DFT results

Task: estimate the r2SCAN result for YAu2Zn2 (I4/mmm, no. 139).
Answer: imaginary dielectric function ε2 (interband only) at 0.5 eV 73, imaginary dielectric function ε2 (interband only) at 0.75 eV 29, imaginary dielectric function ε2 (interband only) at 1 eV 20, imaginary dielectric function ε2 (interband only) at 1.25 eV 23, imaginary dielectric function ε2 (interband only) at 1.5 eV 18 and imaginary dielectric function ε2 (interband only) at 2 eV 7.2

Task: estimate the r2SCAN result for Hf4CoGa (I422).
Answer: (ρλ)_max (worst transport axis) 41.3 ×10⁻¹⁶ Ω m² and degree of transport spin polarisation 36 %

Task: estimate the r2SCAN+U result for Cu2NiF8 (P21/c, no. 14).
Answer: CBM effective mass 2.00 m_e

Q: What does r2SCAN give for Pu2MnH6 (Fm-3m, no. 225)?
A: The size of the spin moment per plutonium atom with spin-orbit interaction included is 4.60 Bohr magnetons, the size of the spin moment per manganese atom with spin-orbit interaction included is 0.26 Bohr magnetons and the net spin magnetisation including spin-orbit coupling is 10.70 μB per formula unit.

Q: What does r2SCAN give for cubic ZnIn2S4 (Fd-3m)?
A: The zz component of the Zn electric-field-gradient tensor in its principal axis system is 0.00 ×10²¹ V/m², the zz component of the In electric-field-gradient tensor in its principal axis system is 0.097 ×10²¹ V/m², the EFG asymmetry parameter η at the In site is 0.00, the magnitude of the In quadrupole coupling constant is 1.82 MHz, the position of the highest-frequency peak in the indium NQR spectrum is 0.303 MHz and the zz component of the S electric-field-gradient tensor in its principal axis system is 4.12 ×10²¹ V/m².

Task: estimate the r2SCAN result for TiPd4Au2 (C2/m).
Answer: stiffness coefficient c44 78.7 GPa, stiffness coefficient c55 46.5 GPa, stiffness coefficient c66 75.4 GPa, stiffness coefficient c15 -11.5 GPa, stiffness coefficient c25 -3.8 GPa and stiffness coefficient c35 13.6 GPa

Q: What does HSE06 give for mercury(I) tellurite (Pma2, no. 28)?
A: The calculated direct band gap is 3.12 eV, the calculated SOC-corrected band gap is 2.94 eV and the calculated spin-orbit-corrected direct band-gap energy is 3.06 eV.

Task: estimate the r2SCAN+rVV10 result for potassium tetrachlorozincate (Pnma, no. 62).
Answer: effective hole mass parallel to b 0.58 m_e, mh* along a 8.2 m_e and mh* (∥ c) 11 m_e

Task: estimate the r2SCAN result for Nb3W4Mo (P4/mmm) (remark: metallic, and in good metals electrons carry most of the heat).
Answer: electron thermal conductivity ke at 300 K (WF law) 160 W m⁻¹ K⁻¹, bulk/shear modulus ratio 2.59, longitudinal sound velocity 5.29 km s⁻¹, transverse wave speed cT 2.67 km s⁻¹, mean sound velocity vm 3.00 km s⁻¹, Debye temperature TD 350 K and minimal lattice thermal conductivity (k_min) 0.91 W m⁻¹ K⁻¹

Q: What does r2SCAN give for BaAu2Zn6 (P4/mmm, no. 123)?
A: The (ρλ)_max (worst transport axis) is 23.3 ×10⁻¹⁶ Ω m².

Q: What does r2SCAN+rVV10 give for Ca(O2)Cl2 (C2/m, no. 12)?
A: The hole density-of-states effective mass is 21 m_e, the hole effective density of states (Nv) at 300 K is 2.4e+21 cm⁻³ and the E(VB) − E(VB−1) in the spin channel of the valence-band maximum is 0.00 eV.

Task: estimate the r2SCAN result for BaAlSn (Pnma, no. 62).
Answer: calculated SOC-corrected band gap 0.00 eV

Q: What does r2SCAN give for ScHf2Mn9 (P1, no. 1)?
A: The Mn–Mn nearest-neighbor distance is 2.48 angstrom, the shortest Hf–Mn bond length is 2.89 angstrom and the shortest Sc–Mn bond length is 2.90 angstrom.

Task: estimate the HSE06 result for RbCuPuTe2Se (P21/m).
Answer: calculated Eg 0.00 eV

Task: estimate the r2SCAN result for NiPt15Zn4 (P4/mmm, no. 123).
Answer: Fermi-level DOS including spin-orbit effects 0.94 per eV per atom and cohesive energy with SOC 4.67 eV/atom

Q: What does r2SCAN give for LaRh2Sn (P63/mmc, no. 194) (remark: metallic, and in good metals electrons carry most of the heat)?
A: The bulk/shear modulus ratio is 2.79, the longitudinal sound velocity is 3.84 km s⁻¹, the transverse wave speed cT is 1.89 km s⁻¹, the mean sound velocity vm is 2.12 km s⁻¹, the Debye temperature TD is 229 K and the minimal lattice thermal conductivity (k_min) is 0.55 W m⁻¹ K⁻¹.

Q: What does r2SCAN give for ordered LiBa0.5Sr0.5H3 (Fm-3m, no. 225)?
A: The ΔHf is -0.61 eV/atom.

Q: What does r2SCAN+rVV10 give for BiH4Cl (P21/m, no. 11)?
A: The CBM effective mass is 0.17 m_e.

Task: estimate the r2SCAN+rVV10 result for ordered Cs0.5K0.5AlCl4 (R-3, no. 148).
Answer: occupation n_5p per Cs atom 6.0, occupied Cs 5p band centre relative to the VBM -5.42 eV, occupation n_3p per K atom 6.0, occupied K 3p band centre relative to the VBM -10.90 eV, occupation n_3p per Al atom 1.5 and occupation n_3p per Cl atom 5.5

Q: What does HSE06 give for RhAsCl2 (P3m1, no. 156)?
A: The calculated direct band gap is 2.87 eV and the calculated SOC-corrected band gap is 2.39 eV.

Task: estimate the r2SCAN+rVV10 result for C21H16N2O (Cc).
Answer: average partial charge on carbon by Bader partitioning 0.10 e, average partial charge on hydrogen by Bader partitioning 0.11 e, average partial charge on oxygen by Bader partitioning -1.29 e and average partial charge on nitrogen by Bader partitioning -1.32 e

Task: estimate the r2SCAN+rVV10 result for CsTlNbBr6 (C2/c, no. 15).
Answer: CBM effective mass 6.40 m_e

Q: What does r2SCAN give for ScTi (Amm2)?
A: The μ_0M_s is 0.003 T and the spin polarization P at the Fermi energy is -1 %.

Q: What does HSE06 give for HI2 (C2/m, no. 12)?
A: The calculated Eg is 0.00 eV.